At the HSE06 level, Zr on Mg's site in MgZnO2 in Pmc21 (an ordered alloy) (remark: this charge state isn't settled) shows a minimum Zr–O interatomic distance in charge state +2 of 1.98 Å and a Zr off-site displacement, q = +2 of 0.08 Å.